{"formula": "B₂Co₂Mg", "sg": "I4/mmm, no. 139", "xc": "r²SCAN", "energy of formation [eV per atom]": -0.23}
{"formula": "Ca₆N₂SeSi", "sg": "Imm2, no. 44", "xc": "r²SCAN", "mean electron mass [electron masses]": 0.38}
{"formula": "PbS₂Ta", "sg": "P-6m2, no. 187", "xc": "rev-vdW-DF2", "net moment [μB per atom]": 0.00}
{"formula": "BiGa₂Te₂", "sg": "P-3m1, no. 164", "xc": "r2SCAN+D4", "net moment [μB per atom]": 0.00}
{"formula": "RbSn2F5", "sg": "Cm", "xc": "r2SCAN+rVV10", "computed band gap [eV]": 2.23}
{"formula": "InNbS₂", "sg": "P-6m2, no. 187", "xc": "optB86b-vdW", "net moment [μB per atom]": 0.00}
{"formula": "Ru₂Si₂Y", "sg": "I4/mmm, no. 139", "xc": "r²SCAN", "highest vibration at Γ, without the longitudinal shift [cm⁻¹]": 400, "lowest optical vibration [cm⁻¹]": 140, "root-mean-square frequency of the vibrations [cm⁻¹]": 268}
{"formula": "LaLiS₂", "sg": "R-3m, no. 166", "xc": "QSGW with the vertex", "band gap by QSGW with the vertex [eV]": 3.49, "least direct gap by QSGW with the vertex [eV]": 4.21}